With GGA-PBE, we obtain for HfN2Ru in P-3m1 an electronic density of states near the Fermi level (within about 0.2 eV) of 0.442 states/eV per atom. With GGA-PBEsol, we obtain for CuS3Sc2Se in P-6m2 (+1.5% [11-20] uniaxial strain) an electronic density of states near the Fermi level (within about 0.2 eV) of 0.436 states/eV per atom and a max. atomic spin moment m_s of 0.000 μ_B. Calculations on Ge2IrNi in Pmn2_1 (+2% biaxial strain parallel to (001)) with GGA-PBE yield an electronic density of states near the Fermi level (within about 0.2 eV) of 0.237 states/eV per atom, an E(ε) − E(0) of 8.628 meV/atom and a mean in-plane normal stress in the tension-positive convention of 4.531 GPa. With LDA, we obtain for CoPdSi2 in P21 (+1.2% uniaxial strain along [100]) an electronic density of states near the Fermi level (within about 0.2 eV) of 0.408 states/eV per atom, an E(ε) − E(0) of 0.831 meV/atom and a uniaxial stress (tension positive) of 1.801 GPa. With LDA, we obtain for MgNi4Pb in P-6m2 (under 10 GPa pressure) an electronic density of states near the Fermi level (within about 0.2 eV) of 0.620 states/eV per atom. Calculations on Si3V in Pm-3n with r²SCAN yield an electronic density of states near the Fermi level (within about 0.2 eV) of 0.441 states/eV per atom and a max. atomic spin moment m_s of 1.298 μ_B. With vdW-DF2, we obtain for Lu in P63/mmc (at 6 GPa) an electronic density of states near the Fermi level (within about 0.2 eV) of 1.650 states/eV per atom. With GGA-PBEsol, we obtain for NiW in P4/mmm an electronic density of states near the Fermi level (within about 0.2 eV) of 0.919 states/eV per atom. Calculations on B2 NiTi in Pm-3m with SCAN yield an electronic density of states near the Fermi level (within about 0.2 eV) of 1.168 states/eV per atom and an average v_F of 3.736 10⁵ m/s. With rVV10, we obtain for CuO in P4/nmm an electronic density of states near the Fermi level (within about 0.2 eV) of 0.507 states/eV per atom and an average v_F of 4.720 10⁵ m/s. With GGA-PBEsol, we obtain for δ′-LiAl3 in Pm-3m (+4.5% shear strain between [001] and [110]) an electronic density of states near the Fermi level (within about 0.2 eV) of 0.322 states/eV per atom and an average v_F of 11.62 10⁵ m/s. With GGA-PBEsol, we obtain for FeNi2Pt in R-3m (+0.5% [0001] uniaxial strain) an electronic density of states near the Fermi level (within about 0.2 eV) of 1.043 states/eV per atom, an average v_F of 3.275 10⁵ m/s, a spin polarisation near the Fermi level of -63.17 %, a max. atomic spin moment m_s of 2.665 μ_B, an E(ε) − E(0) of 0.264 meV/atom and a uniaxial stress (tension positive) of 1.531 GPa.